{"formula": "Zn MOF-74 with Mn on 3 of six sites and F on its rings", "xc": "PBE-D4", "E_b(PH₃) [kJ mol⁻¹]": 72.1, "calculated density [g/cm3]": 1.29, "diameter of the largest included sphere (D_i) [angstrom]": 11.6, "pore-limiting diameter (PLD) [angstrom]": 10}
{"formula": "Cd MOF-74 with Mg on 3 of six sites and F on its rings", "xc": "The DFT code (rVV10)", "E_b(PH₃) [kJ mol⁻¹]": 83.7, "E_b(CO₂) [kJ mol⁻¹]": 52.4, "pore-limiting diameter (PLD) [angstrom]": 10}
{"formula": "Cd-MOF-74 with Mg substituted at 3 of the six metal sites and H on the linker rings", "xc": "PBE-D3", "E_b(PH₃) [kJ mol⁻¹]": 70.7, "calculated density [g/cm3]": 1.16, "pore-limiting diameter (PLD) [angstrom]": 11}
{"formula": "Mg-MOF-74 with Ni substituted at 1 of the six metal sites and H on the linker rings", "xc": "PBE-D3", "E_b(PH₃) [kJ mol⁻¹]": 95.2, "calculated density [g/cm3]": 0.942, "diameter of the largest included sphere (D_i) [angstrom]": 11.5, "pore-limiting diameter (PLD) [angstrom]": 11}
{"formula": "Mg-MOF-74 with Ni substituted at 1 of the six metal sites and N on the linker rings", "xc": "PBE-D4", "E_b(PH₃) [kJ mol⁻¹]": 95.8, "calculated density [g/cm3]": 0.988, "diameter of the largest included sphere (D_i) [angstrom]": 11.2, "pore-limiting diameter (PLD) [angstrom]": 10}
{"formula": "Zn-MOF-74 with Cd substituted at 3 of the six metal sites and N on the linker rings", "xc": "r2SCAN-D4", "E_b(PH₃) [kJ mol⁻¹]": 72.3, "calculated density [g/cm3]": 1.39, "diameter of the largest included sphere (D_i) [angstrom]": 11.6, "pore-limiting diameter (PLD) [angstrom]": 10}
{"formula": "Zn MOF-74 with Mg on 1 of six sites and Cl on its rings", "xc": "PBE-D4", "E_b(PH₃) [kJ mol⁻¹]": 94.7, "E_b(CO₂) [kJ mol⁻¹]": 39.6, "diameter of the largest included sphere (D_i) [angstrom]": 9.69, "pore-limiting diameter (PLD) [angstrom]": 8.6}
{"formula": "Zn MOF-74 with Zn on 3 of six sites and H on its rings", "xc": "PBE-D3", "E_b(PH₃) [kJ mol⁻¹]": 64.4, "calculated density [g/cm3]": 1.24, "pore-limiting diameter (PLD) [angstrom]": 11}
{"formula": "Zn-MOF-74 with Mg substituted at 1 of the six metal sites and H on the linker rings", "xc": "r2SCAN-D4", "E_b(PH₃) [kJ mol⁻¹]": 69.0, "E_b(CO₂) [kJ mol⁻¹]": 51.7, "diameter of the largest included sphere (D_i) [angstrom]": 11.5, "pore-limiting diameter (PLD) [angstrom]": 11}